Calculated properties

1. the coincidence interface of Mo(110) with Ru(0001), matched at 15:16 surface cells, rotated by 24.7°, Ru strained by 3% and 0.9%: r2SCAN meta-GGA (remark: not checked against measurements; an idealized interface) work of separation on the Mo side of the interface, with the Mo interfacial layer left behind 5.99 J m-2
2. coincidence interface of Mo(001) with TiN(001), coincidence-site match of 8:9 surface cells, θ = 45°, TiN strain -0.7%, -0.7%: RPBE (remark: not checked against measurements; an idealized interface; a lower structure may exist) work of separation on the Mo side of the interface, with the Mo interfacial layer left behind 4.25 J m-2